| Formula | Space group | System | Functional | Remark | Result |
|---|---|---|---|---|---|
| amorphous In-Ga-Zn oxide (In:Ga:Zn = 2:1:1) | - | In atom (with a share of the trapped electrons; neighbours O at 2.19, 2.20 and 2.26 Å; nearest metal Zn at 2.61 Å; 2.71 Å from the defect) at interstitial H (charge -1; as a hydroxyl; nearest metals Ga at 2.4 Å, In at 2.5 Å, Ga at 2.7 Å, Zn at 2.7 Å and In at 2.7 Å) | r²SCAN | such values missed their lab check, which had only other elements; a learned potential made the glass; metals trap two of the electrons, and in HSE06 such forms are almost never as stable as charge +1; includes a lasting rearrangement of the glass | quadrupole coupling constant C_Q of ¹¹⁵In -355 MHz; quadrupole asymmetry parameter η 0.16 |
| transition state in the aqueous cleavage of the Hf-O bond of Hf(OH)3-OTi(OH)3 (a cluster model of doped or mixed HfO2) by acid hydrolysis with H3O⁺ | - | 3 further explicit waters, etchant at 1 mol/L, hydrolysis; at this point: Hf-O breaks | ωB97M-V/SMD//B3LYP-D4 | - | Hf-O Wiberg bond order (bond to the leaving group) 0.12 |
| wurtzite ZnO(10-10) bearing 11.9 F per nm² after fluorination | - | surface O atom (bonded to 2 Zn, and to Si of the adsorbate; 1.3 Å below the adsorbate-free surface's top heavy atom) beside reacted SiCl4 (split into Cl3Si (on O) and Cl (on Zn)), coverage 0.75 per nm² | r²SCAN on r²SCAN+rVV10 geometries | the surface is metastable, as it has a lower form; other products may be lower | Bader effective charge of oxygen in the ground state -1.47 e; Q_Bader of O (final state, incl. core-hole charge) -0.88 e |
| reaction Mo((CH3)3CN)2Cl2* → Mo((CH3)3CN)Cl2* + (CH3)3CN* on Mo(110) precovered with 2.3 (CH3)3CN per nm² | - | 1.75 nm² cell | RPBE//rev-vdW-DF2 | the barrier may be too high, as the path starts above the reactants' lowest state | apparent activation barrier, referenced to the gas-phase reactant 3.69 eV; ΔE_a,app (covered − clean), with gas-phase reference states 5.26 eV |
| the reaction CHCHCHCHCO* + O* → CCHCHCHCO* + OH* on Pt(111) | - | - | rev-vdW-DF2 | - | d(C–H) at the transition state for the bond being cleaved 1.38 Å; H-O separation at the saddle point for the nascent bond 1.26 Å; rigid-slab imaginary frequency at the first-order saddle point, given as a positive number 1507 cm-1; total net Bader charge of the adsorbed species in the TS geometry -0.65 e; ZPE(TS) − ZPE(reactant state) -0.12 eV |
| 2H-MoS2 | P6_3/mmc, No. 194 | H–vacancy defect pair (H_i–Va_S), 2H polytype, at the measured lattice, charge +1, C3v symmetry, local vibrational mode: the highest of 2 | r²SCAN | - | H→D isotope shift of the defect's harmonic vibrational frequency -306.2 cm-1; harmonic H/D frequency ratio with the defect's H replaced by D 1.408 |
| rutile SnO2 | P42/mnm | Cd on Sn's site, in its lowest form at each charge | DD-r²SCAN | the supercell may bias an open shell's anisotropy; not checked against measurements | rate of change of formation energy with (001) in-plane biaxial tensile strain at charge 0 -39 meV/%; strain derivative of the defect formation energy under uniaxial tension along [100], charge state 0 -8 meV/% |
| tetragonal Ta2Si | I4/mcm, No. 140 | free-standing [001] nanowire (d = 0.85 nm), 18 atoms per repeat, as Ta12Si6, 300 K, current along the wire | PBEsol + non-self-consistent spin-orbit coupling on rescaled r²SCAN geometries | not checked against measurements; functionals differ widely on its moments | ballistic conductance for a Fermi level shift of -0.2 eV 2.30 G₀; ballistic conductance for a Fermi level shift of -0.1 eV 2.99 G₀; ballistic conductance for a Fermi level shift of +0.1 eV 2.44 G₀; ballistic conductance for a Fermi level shift of +0.2 eV 2.27 G₀ |
| orthorhombic TiSi2 | Cmcm, No. 63 | self-supporting film (orientation (010), thickness 4.28 nm), 31 atomic layers, both faces Si-terminated and cut 1.99 Å above the next Ti layer, 300 K, current along [001] | PBEsol on rescaled r²SCAN geometries | not checked against measurements | ballistic conductance per unit width for a Fermi level shift of -0.2 eV 23.0 G₀/nm; ballistic conductance per unit width for a Fermi level shift of -0.1 eV 22.6 G₀/nm; ballistic conductance per unit width for a Fermi level shift of +0.1 eV 21.8 G₀/nm; ballistic conductance per unit width for a Fermi level shift of +0.2 eV 21.6 G₀/nm |
| clean bixbyite Y2O3(111) surface | - | surface Y atom (bonded to 5 O, and to O of the adsorbate; 0.8 Å below the adsorbate-free surface's top heavy atom; one of 2 alike) beside reacted EtOH (split into C2H5O (on Y) and H (on O)), coverage 0.52 per nm² | HSE06 ΔSCF on r²SCAN+rVV10 geometries | its lab check passed, but had no case like this; other products may be lower; less sure for a transition metal in a compound | Y 3d5/2 BE shift from the substrate signal 0.32 eV |
| polar orthorhombic (Pca21) HfO2 with La on 6.25% of the cation sites and compensating vacancies on 1.56% of the O sites | - | (111) film at +3% biaxial strain, one quasi-random Hf30La2O63 cell | r²SCAN+rVV10 | - | calculated density 9.866 g/cm^3; effective phonon frequency of the polar modes 245 cm-1 |
| amorphous InGaZnO_x (In/Ga/Zn molar ratio 1/3/2) | - | Ga atom (neighbours O at 1.83, 1.84, 1.85 and 1.85 Å; nearest metal Zn at 2.90 Å; 2.33 Å from the defect) at an O vacancy (charge +2; the missing O was bonded to 1 In, 2 Ga and 1 Zn; nearest metals In at 2.0 Å, Ga at 2.3 Å, Zn at 2.4 Å, Ga at 2.4 Å and In at 2.7 Å) | r²SCAN | not checked against measurements; a learned potential made the glass; includes a lasting rearrangement of the glass; without the cell's charged background, about 0.2 eV higher per unit of positive charge; with the core hole its sign may differ | Ga 1s binding energy shift without final-state effects, relative to the Ga average in the defect-free film 0.15 eV; initial-state chemical shift of the Ga 1s XPS binding energy from the same atom's defect-free value 0.29 eV |
| single Al adatom at an A-type step on Al(111) with Sb in every other edge site | - | - | transition-state theory on r²SCAN+rVV10 | this method missed its lab check on barriers; the adatom is metastable, as it's lower once it enters or rearranges the surface; the added element's arrangement is assumed | interlayer mass-transport rate per path, hopping mechanism, downward, at 25 °C 72000 s⁻¹; interlayer mass-transport rate per path, hopping mechanism, downward, at 100 °C 2.4e+06 s⁻¹; interlayer mass-transport rate per path, hopping mechanism, downward, at 250 °C 1.4e+08 s⁻¹; interlayer mass-transport rate per path, hopping mechanism, downward, at 400 °C 1.3e+09 s⁻¹ |
| 2-QL In2S3 film (α-In2Se3 prototype) with AcBbA–BcCaB stacking and a tetrahedral–tetrahedral interface | - | under a vertical pressure of 2 GPa, sites lettered from the bottom, anions in capitals | rev-vdW-DF2 with spin-orbit coupling | not checked against measurements; a layer's own planes slip at some shifts, so it may keep its form only by symmetry | valence band maximum at 0.29 of the way from Γ to M relative to the upper vacuum level -7.201 eV; fraction of the VBM probability density in layer 1 from the bottom 98 %; fraction of the VBM probability density in layer 2 from the bottom 2 %; CBM at Γ vs. vacuum (top surface) -6.294 eV; wavefunction weight on layer 1 from the bottom at the conduction band edge E_c 46 %; wavefunction weight on layer 2 from the bottom at the conduction band edge E_c 54 % |
| La/Sc co-substituted Sr4Ti3O10 (Ruddlesden-Popper phase, 2 La replacing Sr and 2 Sc replacing Ti in 2 f.u.) | - | lowest arrangement found, stress-free, space group P1, the ideal Ruddlesden-Popper cell's axes a ≤ b, single domain at 0 K and fixed strain | PBEsol | the same calculation in r2SCAN+rVV10 missed its lab check; the Ruddlesden-Popper cell can't hold tilts that may lower it; the cell is polar, so this may be a frozen ferroelectric's response | smallest principal static dielectric constant ε_s,min 26.3; second-largest eigenvalue of the total (electronic + ionic) dielectric tensor 72.5; static dielectric constant κ along the highest-permittivity principal axis 93.3 |
| freestanding AlN thin film with (10-10) orientation and 6 cation layers derived from the wurtzite structure (P63mc) | - | 3×2 cell, bare, doped with 1 In for Al per 92 Å² cell, dopants in the second cation layer | PBEsol on r²SCAN+rVV10 geometries | the same calculation in r2SCAN+rVV10 missed its lab check | E(In at site) − E(In at mid-film), negative if favorable -0.113 eV per In |